r2SCAN+rVV10 run on Tl3YSb2Se6 (No. 12) finished: dNN(Sb–Se) = 2.87 Å, dNN(Y–Se) = 2.87 Å, dNN(Tl–Se) = 3.25 Å
r2SCAN run on Y3ScPd4 (Pmmm) finished: dNN(Sc–Pd) = 2.84 Å, dNN(Y–Pd) = 2.95 Å
r2SCAN run on Ni2VS4 (No. 74) finished: dNN(Ni–S) = 2.16 Å, dNN(V–S) = 2.37 Å
r2SCAN run on Ca2La3Sn4 (No. 14) finished: minimum Sn–Sn interatomic distance = 3.01 Å, dNN(La–Sn) = 3.20 Å, dNN(Ca–Sn) = 3.38 Å
r2SCAN+rVV10 run on NaSn2SbCl8 (P2/m) finished: dNN(Sb–Cl) = 2.63 Å, dNN(Sn–Cl) = 2.71 Å, dNN(Na–Cl) = 2.77 Å
r2SCAN run on Zr2CuZn6 (P-3m1) finished: dNN(Cu–Zn) = 2.44 Å, dNN(Zr–Zn) = 2.91 Å
r2SCAN run on RbPdF5 (Imma) finished: dNN(Pd–F) = 1.90 Å, dNN(Rb–F) = 2.79 Å
r2SCAN+U+rVV10 run on CsFeInCl6 (No. 5) finished: dNN(Fe–Cl) = 2.47 Å, dNN(In–Cl) = 2.52 Å, dNN(Cs–Cl) = 3.42 Å
r2SCAN+U run on RbZnMoF6 (Imma) finished: dNN(Zn–F) = 1.94 Å, dNN(Mo–F) = 2.05 Å, dNN(Rb–F) = 2.87 Å
r2SCAN run on Ca5Au6Si4 (Cm) finished: dNN(Au–Si) = 2.46 Å, minimum Si–Si interatomic distance = 2.54 Å, dNN(Ca–Au) = 2.99 Å, dNN(Ca–Si) = 3.01 Å
r2SCAN+rVV10 run on ordered Rb0.5Li0.5AlCl4 (No. 148) finished: dNN(Al–Cl) = 2.14 Å, dNN(Li–Cl) = 2.59 Å, dNN(Rb–Cl) = 3.59 Å
r2SCAN run on LiPdF5 (C2/c) finished: dNN(Li–F) = 1.84 Å, dNN(Pd–F) = 1.90 Å
r2SCAN run on Nb2Mo4Si5 (No. 72) finished: dNN(Mo–Si) = 2.41 Å, minimum Si–Si interatomic distance = 2.41 Å, dNN(Nb–Si) = 2.66 Å
r2SCAN run on Ca4PtGe3 (No. 25) finished: dNN(Pt–Ge) = 2.47 Å, minimum Ge–Ge interatomic distance = 2.58 Å, dNN(Ca–Ge) = 3.08 Å, dNN(Ca–Pt) = 3.09 Å
r2SCAN+rVV10 run on LiTl2IrCl6 (P-3m1) finished: dNN(Ir–Cl) = 2.35 Å, dNN(Li–Cl) = 2.50 Å, dNN(Tl–Cl) = 3.30 Å
r2SCAN run on Ba3RuO6 (No. 12) finished: dNN(Ru–O) = 1.91 Å, dNN(Ba–O) = 2.56 Å